Relaxed structures from a DFT study of these cases:
- an N dangling bond (backed by three Ga) with S in place of the N near the interface of Si3N4 on the polar faces of GaN
- an N dangling bond (backed by three Ga) near the interface of Si3N4 on the polar faces of GaN

They can include metastable forms and reference structures, such as a clean host or a free molecule. Learned potentials proposed many of the starting structures, and made any amorphous part.

A periodic cell (Ga75H20N145SSi50), relaxed in HSE06:
291
Lattice="11.4786 0 0 -0.4415 11.4701 0 -0.2932 -0.2245 23.9293" pbc="T T T"
H 7.217 10.306 0.027
S 2.169 8.864 0.322
N 10.151 1.24 0.453
N 0.004 6.597 0.54
N 9.174 4.401 0.682
N 6.997 1.976 0.816
N 3.847 2.7 0.836
N 0.758 3.575 0.836
N 6.134 4.98 0.763
N 10.489 9.65 0.803
N 4.33 11.115 0.776
N 1.668 0.486 0.881
N 3.075 5.722 0.897
N 8.32 7.351 0.931
N 5.308 8.06 0.911
N 7.4 10.405 1.013
Ga 8.736 2.507 1.254
Ga 9.2 10.99 1.326
Ga 0.379 1.715 1.379
Ga 5.69 3.176 1.409
Ga 10.931 4.864 1.416
Ga 4.759 6.252 1.424
Ga 1.757 6.917 1.372
Ga 10.142 7.837 1.357
Ga 0.753 10.263 1.409
Ga 6.533 0.289 1.455
Ga 3.378 0.899 1.456
Ga 2.587 4.04 1.481
Ga 7.844 5.56 1.458
Ga 4.015 9.363 1.499
Ga 7.03 8.61 1.57
N 8.792 2.508 3.277
N 10.961 4.831 3.34
N 1.688 7.079 3.344
N 10.106 7.847 3.319
N 9.21 10.943 3.307
N 6.53 0.198 3.409
N 3.473 0.945 3.41
N 0.342 1.749 3.354
N 5.649 3.261 3.373
N 2.564 3.99 3.422
N 7.873 5.55 3.381
N 4.815 6.315 3.393
N 3.915 9.364 3.408
N 0.802 10.129 3.365
N 7.006 8.613 3.473
Ga 1.678 0.461 3.99
Ga 10.081 1.24 4.004
Ga 7.009 1.999 3.963
Ga 3.901 2.729 4.038
Ga 0.794 3.512 4.012
Ga 9.206 4.268 3.988
Ga 6.102 5.027 4.026
Ga 3.026 5.797 3.983
Ga -0.059 6.598 4.021
Ga 8.351 7.332 4.025
Ga 2.119 8.86 3.996
Ga 10.518 9.648 3.984
Ga 7.45 10.43 4.017
Ga 5.233 8.078 4.063
Ga 4.343 11.162 4.064
N 7.004 1.986 5.935
N 9.212 4.274 5.939
N 3.019 5.803 5.947
N 10.523 9.646 5.94
N 1.684 0.457 5.962
N 10.087 1.222 5.965
N 3.9 2.74 5.985
N 0.804 3.511 5.964
N 6.113 5.031 5.966
N -0.069 6.581 5.965
N 8.341 7.342 5.964
N 5.225 8.094 5.994
N 2.127 8.873 5.952
N 7.45 10.413 5.967
N 4.34 11.157 6.003
Ga 6.556 0.208 6.604
Ga 3.443 0.963 6.626
Ga 0.375 1.73 6.628
Ga 8.758 2.492 6.592
Ga 5.671 3.242 6.598
Ga 2.574 4.022 6.604
Ga 10.975 4.788 6.598
Ga 7.881 5.551 6.57
Ga 4.781 6.297 6.602
Ga 1.711 7.086 6.59
Ga 10.1 7.876 6.606
Ga 7.001 8.623 6.582
Ga 3.889 9.368 6.61
Ga 0.808 10.148 6.615
Ga 9.212 10.91 6.617
N 8.755 2.496 8.543
N 5.664 3.235 8.547
N 10.989 4.789 8.547
N 7.877 5.563 8.506
N 4.786 6.286 8.548
N 1.715 7.087 8.533
N 6.994 8.625 8.525
N 3.889 9.354 8.549
N 6.545 0.193 8.565
N 3.444 0.963 8.579
N 0.386 1.726 8.599
N 2.575 4.017 8.56
N 10.106 7.902 8.553
N 0.814 10.144 8.587
N 9.211 10.907 8.576
Ga 9.202 4.299 9.133
Ga -0.055 6.599 9.141
Ga 8.332 7.352 9.124
Ga 5.231 8.079 9.142
Ga 10.083 1.226 9.197
Ga 6.99 1.977 9.192
Ga 3.895 2.748 9.219
Ga 0.831 3.513 9.243
Ga 6.125 5.015 9.161
Ga 3.011 5.799 9.2
Ga 2.131 8.857 9.221
Ga 7.44 10.395 9.193
Ga 4.316 11.137 9.178
Ga 1.704 0.438 9.281
Ga 10.544 9.677 9.285
N 8.342 7.373 11.038
N 10.061 1.24 11.136
N 9.197 4.337 11.055
N 6.14 4.98 11.111
N 3.003 5.801 11.145
N -0.061 6.632 11.059
N 5.244 8.042 11.078
N 4.278 11.086 11.114
N 6.991 1.959 11.158
N 3.894 2.753 11.172
N 0.828 3.526 11.237
N 2.143 8.829 11.177
N 7.427 10.391 11.162
N 1.714 0.422 11.259
N 10.552 9.739 11.317
Ga 6.474 0.155 11.719
Ga 8.772 2.561 11.699
Ga 10.96 4.864 11.654
Ga 7.87 5.619 11.718
Ga 4.796 6.246 11.708
Ga 10.089 7.893 11.733
Ga 6.996 8.581 11.706
Ga 3.929 9.276 11.749
Ga 0.352 1.709 11.845
Ga 5.664 3.213 11.777
Ga 1.672 7.049 11.817
Ga 3.486 0.957 11.86
Ga 2.604 4.05 11.923
Ga 9.126 10.998 11.866
Ga 0.927 10.101 12.007
H 3.732 1.106 13.443
H 0.213 1.514 13.388
N 8.948 2.945 13.55
N 6.108 0.01 13.553
N 10.797 5.192 13.586
N 8.085 5.766 13.632
N 5.015 6.088 13.603
N 9.992 7.809 13.628
N 6.981 8.267 13.594
N 1.395 7.127 13.738
N 4.056 8.669 13.741
N 2.949 4.272 13.8
N 9.027 -0.006 13.938
N 5.577 3.123 13.873
H -0.015 4.53 14.009
N 1.566 9.81 13.957
H 6.546 3.378 14.091
Si 9.156 4.566 14.078
H 4.264 9.601 14.126
Si 8.398 7.406 14.15
Si 5.493 7.597 14.194
Si -0.223 6.829 14.263
Si 4.551 4.637 14.361
H 0.457 2.65 14.462
Si 2.381 8.332 14.48
H 9.324 10.97 14.487
Si 5.612 1.333 14.589
Si 6.962 11.177 14.622
Si 8.844 1.712 14.713
N 0.557 3.394 15.155
N 7.265 1.37 15.287
Si 2.179 3.905 15.272
Si 0.901 10.594 15.252
N 1.529 0.8 15.508
N 9.208 4.317 15.743
N 10.678 10.645 15.675
N 3.371 2.737 15.845
N 4.664 0.463 15.904
N 10.108 1.831 15.906
N 5.693 7.641 15.903
N 8.467 7.848 15.856
N 6.59 10.168 15.922
N -0.394 6.777 16.009
N 4.7 4.827 16.09
Si 10.618 3.454 16.17
N 2.806 8.036 16.167
Si -0.092 0.801 16.281
Si 3.027 1.176 16.28
H 9.047 5.102 16.358
N 1.948 5.247 16.403
Si 7.037 8.582 16.435
Si 9.806 7.575 16.896
Si 4.378 7.923 16.898
N 1.291 10.022 16.889
Si 5.277 10.861 16.917
Si 4.535 3.336 16.983
H 6.419 2.05 17.057
Si 0.489 5.743 17.15
Si 3.442 5.387 17.205
Si -0.36 10.193 17.294
N 4.248 9.573 17.518
N 11.068 4.207 17.61
Si 2.513 9.158 17.592
N 5.694 2.353 17.712
H 6.814 6.047 17.838
N 2.595 1.354 17.924
N 10.305 8.909 17.931
N -0.139 0.309 18.001
N 9.404 6.426 18.089
N 4.062 6.694 18.098
N 7.087 8.765 18.148
N 6.856 0.118 18.165
N 3.501 3.996 18.203
H 2.052 0.612 18.337
N 0.601 6.739 18.576
H 8.743 2.137 18.679
Si 7.933 5.988 18.794
Si 2.679 2.723 18.943
Si 7.374 10.358 18.871
Si 10.063 3.887 19.048
Si 5.915 1.279 19.143
N 9.655 2.204 19.118
N 8.357 4.423 19.338
N 2.107 8.838 19.32
Si 10.372 0.681 19.418
Si 10.571 6.511 19.379
N 8.982 10.671 19.493
Si 10.109 9.294 19.63
Si 6.505 8.12 19.711
Si 4.278 6.275 19.819
N 4.996 -0.056 19.937
Si 1.602 7.255 19.921
N 1.303 3.028 19.965
N 3.814 2.285 20.129
N 10.932 4.972 20.074
N 5.425 4.899 20.178
N 7.494 6.851 20.245
N 2.566 5.855 20.261
N 9.88 7.775 20.307
N 4.899 7.925 20.259
N 6.649 9.75 20.311
N 6.402 2.481 20.358
Si 7.108 4.048 20.434
N 2.137 0.319 20.493
Si 1.128 4.655 20.608
N -0.022 9.882 20.578
Si 1.723 10.061 20.558
Si 3.776 0.711 20.796
Si 4.897 3.356 20.756
Si 4.795 9.75 20.781
Si 1.136 1.6 21.05
N 10.994 0.933 21.139
H -0.379 10.689 21.101
N 0.668 7.33 21.499
Si 8.686 7.367 21.463
H 0.152 8.207 21.474
N 3.166 9.925 21.615
Si 7.267 10.084 21.913
N 8.376 0.271 22.156
N 7.362 4.299 22.173
N 0.775 4.824 22.319
N 8.195 8.731 22.325
N 4.522 3.625 22.416
N 9.54 6.02 22.354
N 5.537 10.145 22.393
H 7.571 0.816 22.48
N 4.072 0.932 22.472
Si 9.81 1.255 22.504
N 1.678 2.299 22.537
N 10.123 3.029 22.528
H 5.488 6.113 22.566
Si -0.174 6.224 22.626
Si 8.967 4.391 22.835
Si 5.787 4.715 22.939
Si 4.06 10.825 22.945
Si 3.43 2.399 23.041
Si 0.382 3.349 23.041
H 10.146 9.409 23.713
H 5.04 7.893 23.823
H 7.974 7.289 23.852
